Computed values

monoclinic TiTeS [Cm, no. 8] | DFT-LDA (remark: doubtful: it includes the strain energy of another functional's geometry) | mixing enthalpy with respect to R3m TiTe<sub>2</sub> and R3m TiS<sub>2</sub> -31.08 meV atom⁻¹